First-principles data

According to ωB97X-D3(BJ), gaseous Te(NCO)2⁻ (doublet, anion of: bis(isocyanato)tellurium) has a center-to-ligand Te-N separation of 2.222 angstrom and a N–Te–N angle of 180 deg.